formula  symmetry  case  theory  N(E) within ~0.2 eV of EF [states/eV per atom]
orthorhombic AgIrGe2  Pmn21, orthorhombic  -  DFT-PBEsol  0.334
PtAl2 (platinum dialuminide)  -  (311) slab, thickness of about 7 Å, with substitution of the outermost Al by In  SOGGA  0.517